formula  space group  case  method  result
Nb2CN  Cmc21  point defect V(N) (q = 0), 32-atom cell  optPBE-vdW  N(E) within ~0.4 eV of EF 0.516 states/eV per atom
V3Ni  Pm-3n  -  vdW-DF-cx  N(E) within ~0.4 eV of EF 1.346 states/eV per atom
Hf2Zr3Se7Te3  P1  As substituting for Se (site 4 of 7), 1 in 14  DFT (r2SCAN)  N(E) within ~0.4 eV of EF 0.155 states/eV per atom
RhCoZnSn  F-43m  point defect Mn(Co), 25% Mn  DFT (r2SCAN)  N(E) within ~0.4 eV of EF 0.413 states/eV per atom; spin polarization near the Fermi level 2.75 %; largest local spin magnetic moment μ_spin 3.499 μB
Ru2GaB  C2/c  point defect Cu(Ru), 1 in 12  DFT-PBEsol  N(E) within ~0.4 eV of EF 0.444 states/eV per atom
TiTaC  R3m  point defect Hf(Ta) (site 1 of 2), 1 in 8  r2SCAN+rVV10  N(E) within ~0.4 eV of EF 0.576 states/eV per atom
TiSe2  C2/m  In substituting for Ti, 1 in 12  optPBE-vdW  N(E) within ~0.4 eV of EF 0.282 states/eV per atom
TaSn3SSe7  P3m1  point defect Nb(Ta), 1 in 4  r2SCAN+SOC  N(E) within ~0.4 eV of EF 0.200 states/eV per atom
Mg2Rh  Cmcm  point defect O(i) (q = 0), 36-atom cell  DFT (r2SCAN)  N(E) within ~0.4 eV of EF 0.288 states/eV per atom
CrRh7  Fm-3m  point defect V(Cr) (q = 0), 32-atom cell  DFT (r2SCAN)  N(E) within ~0.4 eV of EF 1.111 states/eV per atom; spin polarization near the Fermi level 16.09 %; largest local spin magnetic moment μ_spin 2.889 μB
Pt5InBi  P4/mmm  Sb substituting for Bi, 1 in 4  hybrid DFT (HSE06)  N(E) within ~0.4 eV of EF 0.195 states/eV per atom
ordered RhNiAs0.5P0.5  P4mm  point defect Ir(Rh) (next to 1 P), 1 in 8  DFT (r2SCAN)  N(E) within ~0.4 eV of EF 0.208 states/eV per atom